PbSnSeTe [R3m], (11-20) surface, 8.8 Å film by r²SCAN → electron affinity (EA) 3.60 eV
(11-20)-oriented trigonal In2NAs surface [P3m1], 7.7 Å film by AM05 → electron affinity (EA) 4.30 eV
Ga6Te3Se2S, two-dimensional crystal by LDA (remark: doubtful) → electron affinity (EA) 4.31 eV
PtSTe [P3m1], sheet, 1 layer by PBE (remark: doubtful) → electron affinity (EA) 3.80 eV
Sb4S3SeTe2, two-dimensional crystal by r²SCAN (remark: doubtful) → electron affinity (EA) 4.42 eV
MoVTaO8, two-dimensional crystal by r2SCAN+D3(BJ) (remark: doubtful) → electron affinity (EA) 7.45 eV
SrZrO2 [R3m], (11-20) surface, 7.3 Å film by HSE06@PBE (remark: doubtful: the step to a band edge, which was taken from another method's bands, may not hold here) → electron affinity (EA) 2.24 eV
rhombohedral WTe2 [R3m], two-dimensional crystal, 2 layers by rVV10 (remark: doubtful) → electron affinity (EA) 3.88 eV
(001)-oriented scheelite WSrO4 surface [I41/a], 5.9 Å film by r²SCAN → electron affinity (EA) 2.45 eV
(11-20)-oriented rhombohedral GaTlPAs surface [R3m], 6.2 Å film by PBEsol → electron affinity (EA) 4.66 eV
(11-20)-oriented wurtzite MgSe surface, 6.3 Å film by HSE06@PBE → electron affinity (EA) 2.99 eV
(010)-oriented monoclinic Al3Ga2ScN6 surface [C2/m], 13.4 Å film by PBE → electron affinity (EA) 4.46 eV
PbSe, thin (110)-oriented layer, about 9 Å thick by LDA → electron affinity (EA) 4.04 eV
(001)-oriented monoclinic MgGeO3 surface [C2/m], 11.9 Å film by HSE06@PBE → electron affinity (EA) 4.29 eV
wurtzite GaAs [P63mc], (11-20) surface, 6.0 Å film by PBE+D3 → electron affinity (EA) 4.29 eV [experiment: GaAs (cubic, F-43m): electron affinity 4.07 eV]
InAlN2 [I-42d], (110) surface, 8.3 Å film by rev-vdW-DF2 → electron affinity (EA) 4.51 eV
AlAs, (10-10) film, about 14 Å thick, with Sb for the outermost As by HSE06 → electron affinity (EA) 3.61 eV
Cd3Hg3S3TeSe2 [P31m], (10-10) surface, 6.4 Å film by PBEsol → electron affinity (EA) 4.24 eV
AlScN2, thin (11-20)-oriented layer, about 8 Å thick ({110} on the underlying cubic axes), with B for the outermost Al by PBEsol → electron affinity (EA) 3.08 eV
(11-20)-oriented rhombohedral ZnCdTe2 surface [R3m], 4.5 Å film by PBEsol+D3(BJ) → electron affinity (EA) 3.41 eV
InGaN2 [Pmc21], (010) surface, 17.7 Å film by HSE06@PBE → electron affinity (EA) 4.60 eV
(11-20)-oriented rhombohedral ZnSiN2 surface [R3m], 7.7 Å film by HSE06@PBE → electron affinity (EA) 3.99 eV
(110)-oriented CsCl-type CsI surface, 9.9 Å film by r²SCAN → electron affinity (EA) 1.17 eV [experiment: CsI (Pm-3m): electron affinity 0.1 eV]
w-BN [P63mc], (10-10) surface, 4.4 Å film by LDA → electron affinity (EA) 1.59 eV [experiment: BN (cubic, F-43m): electron affinity -0.3 eV]
(010)-oriented orthorhombic SnPb4S5 surface [Immm], 11.6 Å film by r²SCAN → electron affinity (EA) 2.93 eV
(110)-oriented cubic BP surface, 9.6 Å film by WC → electron affinity (EA) 5.13 eV
BiSbS3 [Pnma], sheet, 1 layer by HSE06@PBE → electron affinity (EA) 4.12 eV
Al4PAs2Sb [P3m1], (11-20) surface, 4.1 Å film by vdW-DF-cx → electron affinity (EA) 3.55 eV
(010)-oriented monoclinic AuRbBr3 surface [C2/m], 7.5 Å film by PBEsol+D3 → electron affinity (EA) 5.26 eV
(010)-oriented orthorhombic AuLi3S2 surface [Ibam], 5.6 Å film by PBEsol → electron affinity (EA) 1.95 eV
LiSiNO [Pca21], (100) surface, 13.0 Å film by HSE06@PBE → electron affinity (EA) 1.89 eV
KLuS2 [R-3m], (11-20) surface, 4.0 Å film by HSE06@PBE → electron affinity (EA) 2.08 eV